1. ordered Sc0.5Ga0.5N [P3m1, no. 156], at 3 GPa: RPBE average volume per atom 13.3 Å³/atom
2. ordered Si0.5Ge0.5 [Imm2, no. 44], -1.6% uniaxial strain along [100]: GFN1-xTB (tight binding) average volume per atom 23.0 Å³/atom
3. La2Pd4Ga3Al3 [P6/mmm]: GGA-PBEsol average volume per atom 18.1 Å³/atom
4. Ta2W2Ge3Si5 [Pm, no. 6]: PET-OMAD-S (machine-learned potential) average volume per atom 14.4 Å³/atom